At the PBEsol level, Mg3Au2Ag in P4/mmm (remark: without LO-TO splitting) shows a highest-frequency Γ mode without LO–TO splitting of 267 cm^-1. At the PBEsol level, intermetallic Y2CuNi in P4/mmm shows a B0 of 85 GPa. At the BEEF-vdW level, intermetallic Cu4ZnAl in C2/m shows a near-Fermi-level density of states (DOS, window half-width ≈ 0.2 eV) of 0.276 states/eV per atom. According to r²SCAN, Na2TeO4 in I4/mmm has a mass per unit volume of 4.362 g/cc, a mean nearest-neighbor separation of 1.988 angstrom, a lattice constant a of 3.884 angstrom, a unit-cell parameter c of 11.99 angstrom and a ⟨dNN⟩ (Na site, 9-fold coordination) of 2.679 angstrom. In the lab, Na2TeO4 (orthorhombic, Pbcn) shows a density of 4.28 g/cm³ (measured density). At the r²SCAN level, MgAgPdZn in F-43m shows an electrical resistivity at 300 K of 5.5 μΩ-cm. According to r²SCANh, La2Zn2AsSbO2 in P4mm (+2.4% biaxial strain in (001), no Poisson relaxation) has a calculated band gap of 0.96 eV. At the GLLB-SC level, Y2CN2O2 in P-3m1 (under biaxial strain of -1.5% in the (0001) plane) shows a calculated Eg (direct) of 7.265 eV. According to r²SCAN, intermetallic ZrTa3Zn2 in Fmm2 has a mass per unit volume of 12.28 g/cc, a mean nearest-neighbor separation of 2.658 angstrom, a lattice constant a of 5.053 angstrom, a unit-cell edge length b of 9.071 angstrom, a unit-cell parameter c of 9.027 angstrom and a ⟨dNN⟩ (Zn site, 10-fold coordination) of 2.693 angstrom. At the PBEsol+DMFT level, TiSiO4 in I-4 (under biaxial strain of -1.5% in the (001) plane) (remark: doubtful: the result may owe much to the strain of another method's geometry) shows a calculated band gap of 5.59 eV. According to HSE06, intermetallic TiAg2 in P6/mmm has a near-Fermi-level density of states (DOS, window half-width ≈ 0.2 eV) of 0.669 states/eV per atom, a Fermi-surface average of vF of 4.948 10⁵ m/s, an isotropic shear modulus μ (Hill approximation) of 39.11 GPa, a modulus of elasticity (Hill average) of 105.3 GPa, a second-order elastic constant C11 of 188.8 GPa and a second-order elastic constant C12 of 94.64 GPa. According to LDA, the calcium cadmium oxide Ca3CdO4 in Pmmm (remark: doubtful) has a mh* (harmonic average over directions) of 0.982 m₀. At the HSE06 level, Ga4NP2As in Pmm2 (on the lattice of Al4NP2As) shows a calculated Eg (direct) of 1.103 eV.